According to PBEsol, Pd9Al2Ge in P-3m1 has a computed band gap of 0.00 eV.
According to TPSS, cubic perovskite lead titanate has a computed band gap of 1.64 eV.
At the LDA level, RbAgF3 in Pm-3m (+1% uniaxial strain along [111]) shows a computed band gap of 0.00 eV.
According to PBE, CaIn in Pm-3m has a computed band gap of 0.00 eV.
At the r²SCAN+D3(BJ) level, NbTiS4 in P-3m1 shows a computed band gap of 0.00 eV.
According to LDA, GaN5O14 in I-4 (at 1.5 GPa) has a computed band gap of 1.79 eV.
According to SCAN, potassium tetrafluoroscandate in I-4m2 has a computed band gap of 6.44 eV.
At the LDA level, CrNbS4 in P-6m2 (pressurized to 8 GPa) (remark: doubtful) shows a computed band gap of 0.00 eV.
At the GFN1-xTB (tight binding) level, TiMoS4 in Pm shows a computed band gap of 0.00 eV.
At the HSE06@PBE level, quartz (silica) in P3121 (pressurized to 10 GPa) shows a computed band gap of 8.17 eV. As measured, SiO2 (quartz, P3121) at ambient pressure has a band gap of 9.0 eV (approximate).
According to PBE0, Sn3Si5 in Amm2 (remark: doubtful: the step to a band edge, which was taken from another method's bands, may not hold here) has a computed band gap of 0.39 eV.
At the PBE level, GeSi7C8 in P3m1 shows a computed band gap of 1.98 eV.